Calculations on Al3GaN3As in Cm, No. 8 (at 4 GPa) with MVS yield a density of states within about 0.2 eV of the Fermi level of 0.047 states/eV per atom.

With hybrid DFT (HSE06), we obtain for In2GeO in I-42d a density of states within about 0.2 eV of the Fermi level of 0.076 states/eV per atom, a shear modulus (Hill average) of 20.04 GPa, a Young's modulus (Hill average) of 54.92 GPa, an elastic constant C11 of 77.82 GPa, an elastic constant C12 of 66.34 GPa and an elastic constant C13 of 61.53 GPa.

Calculations on intermetallic Mo2IrZn in P4/mmm, No. 123 (on the lattice of Fe2IrZn) with AM05 yield a density of states within about 0.2 eV of the Fermi level of 0.727 states/eV per atom and a mean Fermi velocity of 4.367 10⁵ m/s.

With v2-sregTM, we obtain for TiHf2Se3Te3 in P3m1, No. 156 (+4.5% uniaxial strain along [11-20]) a density of states within about 0.2 eV of the Fermi level of 0.227 states/eV per atom.